DFT results

We ran r²SCAN on Hf<sub>2</sub>ScN<sub>3</sub> in Immm, #71 and found that its shear elastic modulus is 185 GPa and its Young's modulus (Y) is 449 GPa.